Simulation summary

| formula | space group | case | theory | energy change on hydrolysis to give HF [eV per H₂O] |
|---|---|---|---|---|
| K2NiF4-type MgRb2F4 | I4/mmm | anion: F | r2SCAN | 0.54 |
| KZnCO3F | P-6c2 | anion: F | r2SCAN+rVV10 | 0.36 |